Simulation summary

Within PBE+rVV10L, substitutional cadmium on the aluminum site (site 1 of 2) in ordered In0.5Ga0.5AlO3 (R3, no. 146) (1/8 substitution) is found to have a net spin magnetisation per cell of 0.999 Bohr magnetons and a max. atomic spin moment m_s of 0.117 Bohr magnetons.
Within DFT-HSE06, V substituting for Y in YPtSb (F-43m) (25% V) is found to have a net spin magnetisation per cell of 1.998 Bohr magnetons and a max. atomic spin moment m_s of 2.096 Bohr magnetons.
Within DFT-PBE, Si substituting for Al in CuPt-ordered InAlP2 (R3m) (1 in 7) (remark: doubtful) is found to have a net spin magnetisation per cell of 0.254 Bohr magnetons and a max. atomic spin moment m_s of 0.018 Bohr magnetons.
Within rVV10, substitutional sulfur on the chlorine site in FeOCl (P2/c, no. 13) (1/12 substitution) (remark: doubtful) is found to have a net spin magnetisation per cell of 0.000 Bohr magnetons and a max. atomic spin moment m_s of 3.330 Bohr magnetons.
Substitutional bismuth on the tellurium site in Cd3Se2Te (P3m1, no. 156) (1/4 substitution) was studied in DFT-HSE06 (remark: doubtful), where its net spin magnetisation per cell equals 0.015 Bohr magnetons and its max. atomic spin moment m_s equals 0.005 Bohr magnetons.
Within WC, substitutional aluminum on the silicon site in GeSi2O6 (C2, no. 5) (1/8 substitution) is found to have a net spin magnetisation per cell of 1 Bohr magnetons and a max. atomic spin moment m_s of 0.118 Bohr magnetons.
A neutral Zn vacancy in CaZnPI (R3m) (28-atom cell) was studied in DFT (LDA) (remark: doubtful), where its net spin magnetisation per cell equals 0.170 Bohr magnetons and its max. atomic spin moment m_s equals 0.043 Bohr magnetons.
A neutral O vacancy (1-fold site) in MoPO5 (P4/n) (28-atom cell) was studied in DFT-r2SCAN, where its net spin magnetisation per cell equals 6.001 Bohr magnetons and its max. atomic spin moment m_s equals 2.222 Bohr magnetons.
Within DFT (LDA), V substituting for Ge in ZnGeN2 (R3m) (1 in 7) (remark: doubtful: the k-mesh, or the interpolation on it, may be too coarse) is found to have a net spin magnetisation per cell of 0.926 Bohr magnetons and a max. atomic spin moment m_s of 0.946 Bohr magnetons.
Within DFT-PBEsol, neutral hydrogen in an interstitial position in ZnS (Imm2, no. 44) (32-atom simulation cell, +0.75% equibiaxial strain parallel to (110)) is found to have a net spin magnetisation per cell of 0.926 Bohr magnetons and a max. atomic spin moment m_s of 0.187 Bohr magnetons.
As substituting for S in Li4SSe (R-3m) (14.3% As) was studied in DFT-PBE, where its net spin magnetisation per cell equals 1 Bohr magnetons and its max. atomic spin moment m_s equals 0.239 Bohr magnetons.
Bi substituting for Se in a sheet of WSSe (25% Bi) was studied in MS2 (remark: doubtful: the moment doesn't fit the electron count, so bands are partly filled on this k-mesh), where its net spin magnetisation per cell equals 0.770 Bohr magnetons and its max. atomic spin moment m_s equals 0.083 Bohr magnetons.